[r²SCAN] Si3N4 [P63/m], β-Si3N4-type structure, in compression along [0001], other stresses relaxed (remark: past the first instability in r2SCAN): energy increase ΔE over the unstrained state at 24% compressive strain = 1661.4 meV/atom, energy increase ΔE over the unstrained state at 25% compressive strain = 1846.1 meV/atom, energy increase ΔE over the unstrained state at 25.5% compressive strain = 1936.5 meV/atom
[r²SCAN] Rh [Fm-3m], in biaxial tension in (110), equal strains in the plane, free along its normal (remark: run without spin, though a magnetic state lies lower at the highest stress): strain energy at 0.8% biaxial strain = 3.1 meV/atom, strain energy at 2% biaxial strain = 18.9 meV/atom, strain energy at 4% biaxial strain = 71.5 meV/atom, strain energy at 6% biaxial strain = 151.7 meV/atom, strain energy at 8% biaxial strain = 253.4 meV/atom